Simulation summary

LDA run on Ba2Cu2PBiO (Cm) (remark: doubtful: it includes the strain energy of another functional's geometry) finished: E_f = -1.01 eV/atom